According to DD-PBE0 on HSE06 geometries, Tc on Ga's site in beta-Ga2O3 (space group C2/m) (charge +3, spin 1/2, on the Ga site with 4 O at a mean 1.84 Å, about Cs symmetry, nucleus: O with 1 Tc at 1.76 Å and 2 Ga at 1.97 to 2.23 Å, 1.76 Å from the atom with the most spin, mean of 2 alike) has a ¹⁷O isotropic hyperfine coupling constant of -2.03 MHz, a uniaxial hyperfine constant b of the oxygen-17 nucleus (A∥ = a + 2b) of -15.1 MHz, a ¹⁷O nuclear quadrupole coupling e²Qq/h of -3.63 MHz and an integrated spin magnetization in the atom's Voronoi volume of 0.068 electrons.

At the binary-encounter-Bethe (BEB) theory on Hartree-Fock orbitals with an ωB97M-V threshold level, gaseous Ru(C2H4) (name: (ethylene)ruthenium) (remark: not checked against measurements) shows a ⟨σ_ion v⟩ for Maxwellian electrons at kT_e = 2 eV of 1.1e-15 m³/s and a ⟨σ_ion v⟩ for Maxwellian electrons at kT_e = 3 eV of 5.8e-15 m³/s.

At the DFT-HSE06 level, In on Si's site next to Te on Si's site in diamond cubic Si (space group Fd-3m) (charge 0, spin 1/2, about C3v symmetry, nucleus: Si with 4 Si at 2.36 Å, 4.27 Å from the atom with the most spin, mean of 3 alike) (remark: the cell is far too small for this state; rough, as it's sensitive to the k-mesh; the isotropic part lacks core polarization) shows a Si-29 contact hyperfine constant of -14.0 MHz and an anisotropic ²⁹Si hyperfine constant b (A∥ = a + 2b) of 0.10 MHz.

According to r2SCAN+rVV10, a Mo atom (in ClMoO2; bonded to 2 O and Cl, and to Ni of the surface) of the adsorbed product of the step MoO2Cl2 → MoO2Cl* + Cl* on clean Ni(111) (θ = 1.20 nm⁻²) (remark: the product may have lower forms) has a shortest Mo–O bond of 1.75 Å, a largest bond length d(Mo–O) of 1.76 Å, a r(Mo-Cl) of 2.27 Å, an adsorbate–substrate bond distance d(Mo–Ni) of 2.32 Å and a height above the topmost non-hydrogen atom of the adsorbate-free surface of 2.1 Å.

According to B3LYP-D4/C-PCM, TS3 of the aqueous Si(NH₂)₂(OH)-N(SiH₃)₂ + H₂F₃⁻ reaction (Si–N cleavage, cluster model of SiN_x) (3 further explicit waters, etchant at 1 mol/L, associative path; at this point: Si-F forms) (remark: the vibrations don't confirm a saddle) has a Si–N(leaving group) distance of 1.739 Å, a modulus of the imaginary frequency ω_i of 25 cm⁻¹, an interatomic distance r(Si-F) for the developing bond of 2.964 Å and an angle between the forming bond and the leaving-group bond of 170 degrees.

According to binary-encounter-Bethe (BEB) theory on G0W0 levels//ωB97X-D3(BJ), gaseous YCl2(NCO) (name: dichloro(isocyanato)yttrium) (remark: not checked against measurements) has a σ_max (total electron-impact ionization) of 15.6 Å² and an electron ionization (EI) cross-section peak energy of 75 eV.

At the HSE06 ΔSCF on r2SCAN+rVV10 geometries level, a surface O atom (bonded to H and Si, and to Ga of the adsorbate; 0.1 Å above the adsorbate-free surface's top heavy atom) beside intact adsorbed GaMe2(OiPr) on silanol-terminated SiO₂ (α-cristobalite, (101) face) with 4.9 single ≡Si–OH sites per nm² (θ = 0.61 nm⁻²) (remark: its lab check passed, but had no case like this) shows an E_B(O 1s) (adsorbate-free surface E_vac = 0, calibrated to one experimental line) of 539.43 eV and an O 1s CLS relative to the substrate component of 1.48 eV.

At the DFT-r2SCAN level, vanadium substituting for Os in OsAl (space group Pm-3m, No. 221) shows a q_Bader(V) of 0.77 e, a V site moment, m(V) of 1.44 μB, a trace of the relaxation volume tensor of 2.0 Å3, a shortest vanadium-aluminum distance of 2.67 Å and a shortest vanadium-osmium distance of 2.93 Å.